Within DFT-r2SCAN, Y2PtGa2 [C2/m, no. 12] is found to have a density of states within about 0.2 eV of the Fermi energy of 0.529 states/eV per atom. Within DFT-HSE06, a neutral Si vacancy (site 2 of 3) in Sr2Mg5Si3 [P4mm] (30-atom cell, from the pure elements) (remark: doubtful: it includes the strain energy of another functional's geometry) is found to have a formation energy of 1.42 eV. Within r2SCAN+D3(BJ)-ATM, the (010) facet of Ca3Mg2In3 [Immm, no. 71] (7.4 Å film) is found to have a WF of 3.29 eV. A Sb atom occupying an In lattice site (site 1 of 2) in bixbyite indium oxide (1 in 16) was studied in DFT-r2SCAN, where its lattice constant a equals 10.20 Å, its avg. dopant–NN distance (6 neighbors) equals 2.238 Å and its ΔV/V (per-atom volumes) equals 1.216 %. Within PET-OMat-S (machine-learned potential), a neutral Zr antisite on the In site in Zr2AgIn [I4/mmm, no. 139] (32-atom cell, from the pure elements) is found to have a formation energy of 1.15 eV. Within rVV10, a neutral vacant In site (site 7 of 8) in In8TeS2Se5 [P3m1, no. 156] (48-atom cell, from the pure elements) is found to have a formation energy of 2.52 eV. Ta3RhPt2 [P4/mmm, no. 123] was studied in DFT-HSE06, where its volume per atom equals 15.9 Å^3/atom. Al4Co4Ni4Cu3Ag [Immm] was studied in HSE03 (remark: doubtful), where its volume per atom equals 12.4 Å^3/atom. Within DFT-r2SCAN, a neutral vacant Hf site (13-fold site) in Hf5Se4 [I4/m, no. 87] (27-atom cell) is found to have a density of states within about 0.4 eV of the Fermi energy of 0.535 states/eV per atom. Within DFT (LDA), ScMnFe4 [F-43m, no. 216] is found to have a density of states within about 0.4 eV of the Fermi energy of 1.242 states/eV per atom, a spin polarisation near the Fermi level of 14.54 % and a maximum atom-resolved spin moment of 3.293 μB. A Si atom occupying a Cd lattice site in chalcopyrite cadmium germanium phosphide [I-42d, no. 122] (1 in 10) was studied in PET-OMat-S (machine-learned potential), where its substitutional energy equals 1.15 eV. Within DFT-r2SCAN, Ti11Sb5 [C2] is found to have a density of states within about 0.4 eV of the Fermi energy of 0.945 states/eV per atom. Within DFT-r2SCAN, a Zn atom occupying an Al lattice site in B8 aluminum arsenide (1 in 18) is found to have a lattice constant a of 3.759 Å, a c-axis length of 5.919 Å, an avg. dopant–NN distance (6 neighbors) of 2.648 Å and a ΔV/V (per-atom volumes) of 0.148 %. The (001) surface of Sr4Sn2Bi5 [P2/m] (9.9 Å film) was studied in MS0, where its WF equals 3.69 eV. A Cd atom occupying a Mn lattice site in Heusler MnCo2Si (25% Cd) was studied in DFT-PBEsol, where its lattice constant a equals 5.621 Å, its avg. dopant–NN distance (8 neighbors) equals 2.512 Å and its ΔV/V (per-atom volumes) equals 3.294 %. Ag3SiTe4 [Pmn2_1, no. 31] was studied in MACE-MPA-0 (machine-learned potential), where its ΔEf equals -0.11 eV atom⁻¹.